DFT results

At the MACE-MPA-0 (machine-learned potential) level, In₃GaAl₂As₆ (#156) shows a bulk modulus B0 of 58 GPa. At the PBEsol level, V₅RuGa₂ (#115) shows a bulk modulus B0 of 207 GPa.